With r2SCAN+rVV10//rev-vdW-DF2, we obtain for the reaction Mo(CH2CHCHCH2)* → Mo(CH2CHCHCH)* + H* on Mo(110) (remark: the same calculation in rev-vdW-DF2 missed its lab check) an activation barrier from the adsorbed reactant of 0.76 eV.